Calculated properties

According to r²SCAN, the Mn-Be pair ($\mathrm{Mn_{Ga}}$–$\mathrm{Be_{i}}$) in wurtzite GaN (P6$_{3}$mc, no. 186) (charge +1, Cs symmetry, local vibrational mode: the highest of 7) has a harmonic vibrational frequency of 865 cm⁻¹.
At the GGA-PBEsol level, the band of the antisymmetric C-H stretch of CH3 bonded to C (3 modes per cell) at the reacting site after the step O-H* + AlEt3 → O-AlEt2* + C2H6 on hydroxylated monoclinic HfO$_{2}$($\bar{1}$11) slab carrying 2.3 bridging and 2.3 terminal OH groups per square nanometer (lateral cell size 1.3 nm²) (remark: such values missed their lab check in r2SCAN+rVV10; the product may have lower forms) shows a harmonic band position averaged over modes with intensities as weights of 2984 cm⁻¹.
At the r2SCAN+rVV10 level, the band of the bend of OH bonded to Si (the higher in wavenumber of 2 such; one mode per cell) at the reacting site after the step O-H* + SiMe3Cl → O-SiMe3* + HCl on amorphous SiO2 with 4.1 OH per nm² (1.5 nm² cell) (remark: such values missed their lab check in r2SCAN+rVV10; one small patch, and a learned potential made the glass; the product may have lower forms) shows a harmonic frequency of 1161 cm⁻¹ and a harmonic frequency of the deuterated isotopologue (D replacing H) of 840 cm⁻¹.
According to r2SCAN+rVV10, the band of the antisymmetric C-H stretch of CH3 bonded to N (2 modes per cell) at the reacting site before the step NMe2* → NMe* + CH3* (earlier: NMe2 is adsorbed alone) on clean (0001) surface of ruthenium (lateral cell size 1.0 nm²) (remark: such values missed their lab check in r2SCAN+rVV10) has a harmonic band position averaged over modes with intensities as weights of 3036 cm⁻¹, an anharmonicity-corrected wavenumber (Morse model) of 2871 cm⁻¹ and a harmonic frequency of the deuterated isotopologue (D replacing H) of 2251 cm⁻¹.
According to r2SCAN+rVV10, the band of the rock of CH3 bonded to C (mixed with the wag of CH2 bonded to C and Zn; the 2nd highest in wavenumber of 3 such; one mode per cell) at the reacting site after the step ZnEt2 → ZnEt* + Et* on clean (111) surface of iridium (lateral cell size 1.0 nm²) (remark: such values missed their lab check in r2SCAN+rVV10; noisy force constants; the product may have lower forms) has a harmonic frequency of 1135 cm⁻¹ and a harmonic frequency of the deuterated isotopologue (D replacing H) of 938 cm⁻¹.
At the rev-vdW-DF2 level, the band of the bend of SiH bonded to three Si (4 modes per cell) at the reacting site after the step H2O(g) → OH* + H* (at two bonded surface atoms (bare Si and bare Si)) on otherwise H-covered Si(110) (1.3 nm² cell) (remark: the product may have lower forms) shows a harmonic band position averaged over modes with intensities as weights of 614 cm⁻¹.
According to r2SCAN+rVV10, the band of the skeletal bend at C bonded to three C and Ru (mixed with the rock of CH3 bonded to C; the highest in wavenumber of 3 such; one mode per cell) at the reacting site after the step Ru(dmbd)(CO)3 → Ru(dmbd)(CO)2* + CO* (dmbd = 2,3-dimethylbutadiene) on bare Mo(110) (1.1 nm² cell) (remark: such values missed their lab check in r2SCAN+rVV10; the product may have lower forms) has a harmonic frequency of 599 cm⁻¹.
According to rev-vdW-DF2, the band of the rock of BH2 bonded to two Ge (mixed with the twist of BH2 bonded to two Ge; one mode per cell) at the reacting site after the step B2H6(g) → BH3* + BH3(g) (at two bonded surface atoms (bare Ge and bare Ge)) on Ge(110) covered with hydrogen except at the reacting site (lateral cell size 1.4 nm²) (remark: the product may have lower forms) has a harmonic frequency of 590 cm⁻¹.